First-principles data

We ran DFT-PBEsol on MgBePb2P4 in I-4 and found that its G<sub>H</sub> is 29.98 GPa, its aggregate Young's modulus Y (VRH) is 77.30 GPa, its stiffness matrix element C11 is 82.96 GPa, its stiffness matrix element C12 is 49.24 GPa, its stiffness matrix element C13 is 47.48 GPa and its stiffness matrix element C33 is 96.41 GPa.
We ran MACE-MPA-0 (machine-learned potential) on Sc<sub>4</sub>PtIn<sub>3</sub> in P4/mmm and found that its G<sub>H</sub> is 31.05 GPa, its aggregate Young's modulus Y (VRH) is 80.71 GPa, its stiffness matrix element C11 is 100.5 GPa, its stiffness matrix element C12 is 39.86 GPa, its stiffness matrix element C13 is 60.72 GPa and its stiffness matrix element C33 is 80.68 GPa.
We ran MACE-MPA-0 (machine-learned potential) on Y<sub>6</sub>In<sub>2</sub>C in Fm-3m and found that its G<sub>H</sub> is 37.97 GPa, its aggregate Young's modulus Y (VRH) is 90.81 GPa, its stiffness matrix element C11 is 85.58 GPa, its stiffness matrix element C12 is 31.81 GPa, its stiffness matrix element C44 is 47.86 GPa and its Poisson's ratio (Voigt–Reuss–Hill average) is 0.196.
We ran SevenNet-l3i5 (machine-learned potential) on MgRu2Al3 in P4/mmm and found that its G<sub>H</sub> is 46.58 GPa, its aggregate Young's modulus Y (VRH) is 123.4 GPa, its stiffness matrix element C11 is 204.7 GPa, its stiffness matrix element C12 is 120.7 GPa, its stiffness matrix element C13 is 82.74 GPa and its stiffness matrix element C33 is 125.8 GPa.